With r2SCAN+SOC, we obtain for a neutral Zr vacancy in HfZrNbN3 (space group P-6m2) (48-atom cell, from the pure elements) (remark: doubtful: it includes the strain energy of another functional's geometry) an E_form of 3.22 eV.
With r2SCAN meta-GGA, we obtain for the Ge_{Al} defect (site 2 of 5) in ordered In0.375Al0.625P0.125As0.875 (space group Cm) (1-in-15 replacement) an energy of substitution of 1.99 eV.
With r2SCAN+SOC, we obtain for the Zr2Sb(1 0 0) surface (space group I4/mmm) (thickness t = 6.1 Å) an electronic density of states near the Fermi level (within about 0.2 eV) of 1.318 states/eV per atom.
With LAK, we obtain for Ni6AuAg3InSn (space group P3m1) an electronic density of states near the Fermi level (within about 0.4 eV) of 0.915 states/eV per atom.
Calculations on the Bi_{Sb} defect in BaLaPd2Sb2 (space group P-3m1) (1-in-8 replacement) with HSE06 hybrid DFT (remark: doubtful) yield an electronic density of states near the Fermi level (within about 0.4 eV) of 0.297 states/eV per atom.
Calculations on the Y3Pd2Ga3Ge(10-10) surface (space group P-62m) (thickness t = 6.4 Å) with r2SCAN meta-GGA yield a theoretical bandgap of 0.00 eV.
Calculations on Ba2HgPSb (space group P21/m) with DFT-LDA (remark: doubtful: it includes the strain energy of another functional's geometry) yield an E_f of -0.87 eV per atom.
Calculations on SbGaTe3 (space group P21/m) with HSE06+D3 yield an avg. interlayer spacing of 11.64 Å.
With DFT (PBEsol), we obtain for the La_{Y} defect in YScIr (space group P31m) (1-in-9 replacement) an electronic density of states near the Fermi level (within about 0.4 eV) of 1.000 states/eV per atom.
With HSE06 hybrid DFT, we obtain for the (110) surface of Pb7S5Se2 (space group P-1) (8.2 Å film) a mean nearest-neighbour distance of 2.734 Å, a geometric slab thickness excluding atomic radii of 7.623 Å and a minimum nearest-neighbour distance of 2.611 Å.
With HSE06 hybrid DFT, we obtain for CsB2TaO6 (space group Pmn21) a theoretical widest gap in the density of states around EF of 5.064 eV and a theoretical energy separation between the highest filled and lowest empty states of 5.064 eV.
Calculations on the S_{O} defect (next to 3 Fe and 1 Zn) in Zn2VFe3O8 (space group R-3m) (1-in-16 replacement) with r2SCAN meta-GGA (remark: doubtful: the run may have ended in a false, metastable or unconverged electronic or spin state) yield an electronic density of states near the Fermi level (within about 0.4 eV) of 0.443 states/eV per atom, a degree of spin polarisation around EF of -17.83 %, a total magnetic moment per cell of 30.22 μB and a largest local spin magnetic moment μ_spin of 3.975 μB.